- ZrRhIn5 [P4/mmm]: r2SCAN meta-GGA intrinsic London penetration depth 48 nm, ξ_clean (r²SCAN, incl. spin-orbit coupling correction, if any) 1887 nm, r2SCAN λ⟨ω²⟩ with spin-orbit correction where applied 74 meV², logarithmic average phonon frequency ω_log in r2SCAN, including any spin-orbit correction 11.4 meV
- LaScSi3 [Cmcm]: r2SCAN meta-GGA intrinsic London penetration depth 72 nm, ξ_clean (r²SCAN, incl. spin-orbit coupling correction, if any) 2577 nm, r2SCAN λ⟨ω²⟩ with spin-orbit correction where applied 305 meV², logarithmic average phonon frequency ω_log in r2SCAN, including any spin-orbit correction 23.2 meV